DFT results

Compound & Space group & Case & Method & Remark & Surface energy [J/m2] \\
\hline
Hf3GeO8 (110) surface & I-42m, No. 121 & - & r²SCAN & - & 1.65 \\
Cd3Bi4Sb2 & P-1 & (01-2) surface & r²SCAN+rVV10 & - & 0.48 \\
Ti3P-type Ta3Si (210) surface & - & - & r²SCAN & - & 2.77 \\
Na3GdI2Br4 & P21/c & (010) surface & r²SCAN & - & 0.16 \\
Sn2Te5 (10-1) surface & C2/m, No. 12 & - & r²SCAN & - & 0.19 \\
spinel CdIn2S4 (110) surface & - & - & r²SCAN & may be polar & 0.59 \\
Ce2Te3 & Pnma & (201) surface & r²SCAN & perhaps lowered by a distortion & 0.53 \\
ordered Mg0.75Cd0.25S (331) surface & P-43m, No. 215 & - & r²SCAN & - & 0.80 \\
Hf4O (001) surface & Cmce, No. 64 & - & r²SCAN & - & 2.00 \\
TiVO4 (111) surface & C222_1, No. 20 & - & r²SCAN & may be polar & 0.71 \\
Sc2GeTe4 (100) surface & C2/m, No. 12 & - & r²SCAN & - & 0.15 \\
TiVC & I-42d & (301) surface & r²SCAN & - & 2.99 \\
Hf2Zr2N3 (001) surface & C2/m, No. 12 & - & r²SCAN+rVV10 & - & 2.31 \\
half-Heusler HfNiSn (111) surface & - & ISPIN = 1 & r²SCAN+rVV10 & - & 2.20 \\
LaFeTeO6 (10-11) surface & P-31c, No. 163 & - & r²SCAN+U & may be polar & 1.22 \\
TaSi15B8P8 & C2 & (20-3) surface & r²SCAN & - & 1.71 \\